Crystal; Case; Method; Ead (negative values indicate attraction to the surface) [eV]
tBuOH adsorbed on bare α-Al2O3(0001); coverage 0.73 per nm², intact; rev-vdW-DF2//r2SCAN+rVV10; -1.69